DFT results

KN3 [R-3m] by G0W0+BSE -> binding energy of the lowest direct exciton 4.040 eV, energy of the lowest bright exciton 6.424 eV, refractive index at 589 nm with excitons 1.522
ZnCd5Se2Te4 [P3m1] by SCAN+rVV10 -> volume 31.3 Å³/atom
VS2 [P42/mnm] by LDA -> volume 16.3 Å³/atom
AlNiFeTa [F-43m] by revTPSS -> density of states within about 0.2 eV of the Fermi level 0.530 states/eV per atom, mean Fermi velocity 2.276 10⁵ m/s, spin polarisation near the Fermi level 12.96 %, largest spin moment on one atom 1.187 μB
HgCd5Se4Te2 [P3m1], +3% uniaxial strain along [11-20] by MACE-MPA-0+D3(BJ) (machine-learned potential) (remark: without LO-TO splitting) -> highest zone-center phonon frequency 181 cm-1
HfZnSb [P4/nmm] by r²SCAN -> lattice constant a 4.303 Å, lattice constant c 6.817 Å, density 9.619 g/cm³, mean distance to the nearest neighbour 2.787 Å
KFrBr2 [R-3m] by PBEsol -> static dielectric constant 5.9
Zn2Pb3SeTe4 [R3m], on the lattice of Hg3Zn2SeTe4 by r²SCAN (remark: without LO-TO splitting) -> highest zone-center phonon frequency 206 cm-1